Computed values

HSE06 run on Sr4SbTe2Cl (space group I4/mmm), (100) face, slab thickness = 6.5 Å finished: CBM depth below vacuum = 2.1 eV
r2SCAN run on ZnZr2HfO (space group Cmc21) finished: crystal density = 8.808 g/cc, mean NN distance = 2.372 Å, unit-cell parameter a = 3.387 Å, cell length b = 11.14 Å, lattice parameter c = 8.836 Å, Zr–neighbour distance averaged over the 2 closest atoms = 2.293 Å
r2SCAN run on Co3Ru3Ge2Si4 (space group Amm2), neutral vacant Ru site (Va_Ru) (next to 2 Co, 4 Ge, 4 Ru and 4 Si), 36-site supercell, all Δμ = 0 relative to the elemental phases finished: formation energy E_f = 1.0 eV
r2SCAN run on MoW4S6Te4, substitutional Cl on the S site (Cl_S) (site 2 of 6) in a sheet, 1/18 substitution (remark: doubtful: the run may have ended in a false, metastable or unconverged electronic or spin state) finished: workfunction = 3.6 eV
HISS run on Zn5S4Te (space group I-4), (100) surface, 8.7 Å film finished: calculated min. direct gap = 3.244 eV
HSE06 run on AuCaSb (space group P63mc), (10-10) face, slab thickness = 8.1 Å finished: CBM depth below vacuum = 3.6 eV
PBEsol run on MgCs2I4 (space group I4/mmm) finished: calculated bandgap = 2.7 eV
PET-OMAD-S (machine-learned potential) run on Sn2InTe3 (space group P-3m1), (11-20) face, slab thickness = 4.4 Å finished: surface formation energy = 0.3 J/m2
HSE06 run on AgOF (space group C2/m), (010) face, slab thickness = 7.2 Å (remark: doubtful) finished: calculated min. direct gap = 0.762 eV
r2SCAN run on NiPt2Fe3 (space group C2/m) finished: net magnetic moment μ = 1.7 Bohr magnetons per atom
PBEsol run on LaSeCl (space group Pnma) finished: E_f = -2.3 eV per atom
TASK run on ordered MgBr0.5I1.5 (space group Pm), 2D sheet, 1 monolayer finished: hole effective mass m_h* harmonically averaged over directions = 0.547 mₑ